DFT results

crystal  symmetry  functional  volume per atom [Å³/atom]
Au3BaB2  No. 191  r2SCAN+SOC  16.7